Calculated properties

[r²SCAN] Ga1 N1, nearest-neighbor V_Ga–Ge_Ga pair, lowest-energy structure on the migration pathway (remark: a rival form or path lies close; not checked against measurements): lowest eigenvalue of the elastic dipole tensor in charge state -2, with the Fermi level at the VBM (positive for lattice expansion) = 0.1 eV, intermediate principal component of the defect elastic dipole in charge state -2, Fermi energy at the valence-band maximum, positive for a defect that expands the host = 0.4 eV, largest elastic dipole eigenvalue at charge -2, Fermi energy at the valence-band maximum (positive if the lattice expands) = 4.8 eV
[HSE06 on r²SCAN geometries] amorphous-phase InGaZnO4, O atom (bonded to 2 In and 1 Ga; 2.97 Å from the defect) at an O vacancy holding two H (charge +2; as one H on metal and a hydroxyl; the missing O was bonded to 2 In and 1 Ga; nearest metals Ga at 1.8 Å, In at 2.1 Å, In at 3.0 Å, Ga at 3.7 Å and Ga at 3.7 Å) (remark: such values missed their lab check; a learned potential made the glass): ¹⁷O quadrupolar coupling constant C_Q = 5.55 MHz
[B2GP-PLYP-D3(BJ)//ωB97X-D3(BJ)] gas-phase dissociative electron attachment e⁻ + SiH2(OMe)2 → SiH2(OMe) + OCH3⁻ (remark: not checked against measurements): 0 K thermochemical limit for the reaction = 3.52 eV
[r²SCAN+rVV10] wurtzite AlN with Mg on 33.3% of the cation sites and Ta on 16.7% of the cation sites, stress-free, one quasi-random Al24Mg16Ta8N48 cell, single domain (remark: functionals disagree widely): e33 (clamped-ion) = -0.36 C/m2, e33, ionic part = 3.42 C/m2
[HSE06 on r²SCAN geometries] amorphous phase of In-Ga-Zn-O with 1:1:4 cation stoichiometry, Zn atom (bonded to 4 O; 1.89 Å from the defect) at an O vacancy holding one H (charge -1; as H on metal; the missing O was bonded to 4 Zn; nearest metals Zn at 1.9 Å, Zn at 2.1 Å, Zn at 2.1 Å, Zn at 2.8 Å and Zn at 3.0 Å) (remark: such values missed their lab check; a learned potential made the glass; it may ionize in a larger cell; metals trap two of the electrons, and in HSE06 such forms are almost never as stable as charge +1): nuclear quadrupole coupling constant C_Q of ⁶⁷Zn = 36.5 MHz
[RPBE//rev-vdW-DF2] reaction Cu(hfac)2* → Cu(hfac)* + hfac* on Al-terminated θ-CuAl2(001), hfac: hexafluoroacetylacetonate (remark: it probably has a faster way to split): activation barrier relative to the adsorbed reactant = 0.29 eV, transition-state energy referenced to the vapour-phase reactant = -2.99 eV
[PBE0-D3(BJ)//ωB97X-D3(BJ)] gaseous AlMe(hfac), name: (hexafluoroacetylacetonato)(methyl)aluminium (remark: not checked against measurements; a ground state's spin is unsure): EA (adiabatic) = 1.32 eV, anion VDE = 1.82 eV
[HSE06 (relaxed in HSE06)] one added water molecule (whole or as two hydroxyls) in amorphous In-Ga oxide (In:Ga = 1:1), at a site beside a void where it rests at charge 0 as two hydroxyls, with O bonded to Ga at 1.87 Å, In at 2.08 Å, and O bonded to Ga at 2.03 Å, In at 2.17 Å, Fermi level at the conduction band minimum, against water vapour (remark: a learned potential made the glass; not checked against measurements, and a related check on crystals missed; without dispersion; one site in one model): E_f (q = 0) = -0.57 eV
[ωB97M-V//ωB97X-D3(BJ)] gaseous TiCl3(PMe3), name: trichloro(trimethylphosphine)titanium (remark: not checked against measurements): EA (adiabatic) = 1.66 eV
[r²SCAN+rVV10] wurtzite AlN co-doped with Sr (4.17% of cation sites) and Zr (4.17% of cation sites), unstressed, disorder represented by a single Al44Sr2Zr2N48 quasirandom cell: ECN(N) = 3.8, average first-shell bond length of N = 1.904 angstrom
[TASK on r²SCAN geometries] Ge-doped InAs (F-43m, 6.6×10²⁰ cm⁻³, 3.7% of In sites substituted), neutral dopants in a periodic supercell, lattice constants fixed at the undoped r2SCAN+rVV10 values, without SOC (remark: not checked against measurements; its carriers are neither clearly free nor bound; the conduction band edge is ill-defined): doping-induced shift of the lowest level of the split conduction band edge = -0.317 eV, spectral weight of the lowest level of the split conduction band edge = 75 %, ΔE of the second-lowest split CBM level (doped minus undoped) = 0.560 eV, spectral weight of the first excited sublevel of the split conduction band minimum (CBM) = 23 %
[B2GP-PLYP-D3(BJ)//ωB97X-D3(BJ)] gas-phase EI fragmentation YF2 + e⁻ → [YF]⁺ + F + 2e⁻ (remark: not checked against measurements): 0 K thermochemical limit for the reaction = 12.84 eV
[r²SCAN on r²SCAN+rVV10 geometries] pristine TiN(100), O atom (bonded to H and C; donating an H bond to N) of intact adsorbed HCOOH, adsorbate coverage of 0.86 per nm² (remark: at best metastable, as a reacted form is lower): Bader atomic charge q(O) in the electronic ground state = -1.24 e, Q_Bader of O (final state, incl. core-hole charge) = -0.76 e, change in adsorbate Bader electron population from the ground state to the core-hole state (overestimates electron transfer) = 0.75
[r²SCAN+rVV10] perovskite polymorph of CaZrO3, P21/m phase, (001) film, biaxial strain of +1%, a ≤ b in pseudocubic notation (remark: this method missed its lab check; r2SCAN+rVV10 missed a lab check of how strain shifts anatase's soft mode): polar soft-mode frequency ωSM along a = 122 cm^-1, soft-mode wavenumber along b = 85 cm^-1, ω_soft (E ∥ c) = 177 cm^-1, soft-mode fraction of the ionic dielectric tensor component ε_ion,aa = 0.16, fractional soft-mode contribution to ε_ion along b = 0.64, proportion of the ionic dielectric response along c arising from the soft phonon = 0.12
[HSE06-D3(BJ)//r²SCAN+rVV10] Si(100)-(2×1), with one Cl on each dimer atom, etch step Cl2(g) → Cl (on the site's neighbour Si) + Cl (on the site's own Si), with the surface's Si-Si (the named bond) parted (the first reaction of Cl2 near the Si-Si dimer bond of (*O)(*Si)(*SiCl)SiCl; O inserted in one of its back bonds), 1.18 nm² cell (remark: r2SCAN+rVV10 missed its lab check on barriers; another bond may react more easily): intrinsic activation barrier (referenced to the adsorbed reactants) = 0.77 eV, ETS (relative to separated reactants) = 0.56 eV, reverse activation barrier = 2.84 eV, effective barrier (largest energy rise from an earlier to a later state along the pathway) = 0.77 eV
[r²SCAN] interstitial Ru in Si-rich a-SiN:H (13 at.% H), q = +4, average of the lowest-energy sites of the cells (remark: this method missed its lab check; the glass is a bond-switching model): d_min(Ru–X), X = any neighbouring atom = 1.65 angstrom